PBE run on TaW2 (space group Fmmm, No. 69), +1.5% axial strain in the [010] direction finished: longest Ta–X distance (X = first-shell neighbor) = 2.823 Å, average transverse strain = -0.466 %
PBEsol run on CoTa2O6 (space group C2/m), -2.4% biaxial strain in the (001) plane finished: longest Ta–X distance (X = first-shell neighbor) = 2.342 Å, perpendicular strain ε_⊥ along the (001) normal = 2.435 %
PBE run on TaNb5N6 (space group Pmm2, No. 25), +1% axial strain in the [100] direction finished: longest Ta–X distance (X = first-shell neighbor) = 2.235 Å, average transverse strain = -0.246 %
PBEsol run on ScTaO4 (space group P21), +3% biaxial strain in the (100) plane finished: longest Ta–X distance (X = first-shell neighbor) = 2.216 Å, perpendicular strain ε_⊥ along the (100) normal = -2.099 %
PBE run on ZrTaC2 (space group Pmm2, No. 25), +0.5% biaxial strain parallel to (010) finished: longest Ta–X distance (X = first-shell neighbor) = 2.293 Å, perpendicular strain ε_⊥ along the (010) normal = -0.268 %
r2SCAN run on Ta2NbN3 (space group Imm2, No. 44), +1.2% biaxial strain parallel to (001) finished: longest Ta–X distance (X = first-shell neighbor) = 2.185 Å, perpendicular strain ε_⊥ along the (001) normal = -0.806 %
PBEsol run on Ta2TiSi6 (space group C222), -1% uniaxial strain along [010] finished: longest Ta–X distance (X = first-shell neighbor) = 2.763 Å, average transverse strain = 0.145 %
PBEsol run on Ta3Ir2Co6Al (space group Cm, No. 8), at 3 gigapascals finished: longest Ta–X distance (X = first-shell neighbor) = 3.161 Å, ΔV/V_0 = -1.084 %
LDA run on TaRe (space group Cmmm, No. 65), +0.5% axial strain in the [010] direction finished: longest Ta–X distance (X = first-shell neighbor) = 2.756 Å, average transverse strain = -0.144 %
PBE run on ordered Ta0.5Nb0.5N (space group Ama2, No. 40), +1.6% biaxial strain parallel to (100) finished: longest Ta–X distance (X = first-shell neighbor) = 2.260 Å, perpendicular strain ε_⊥ along the (100) normal = -0.534 %
r2SCAN run on TiTa5Ru6 (space group P2/m, No. 10), at 6 gigapascals finished: longest Ta–X distance (X = first-shell neighbor) = 2.911 Å, ΔV/V_0 = -2.150 %
r2SCAN run on YLuTa2O8 (space group P2, No. 3), +2.4% biaxial strain parallel to (010) finished: longest Ta–X distance (X = first-shell neighbor) = 2.240 Å, perpendicular strain ε_⊥ along the (010) normal = -2.466 %